## KLiAu2S2 (Amm2), +0.8% biaxial strain in the (001) plane
GGA-PBE results
atomic volume: 26.8 Å3/atom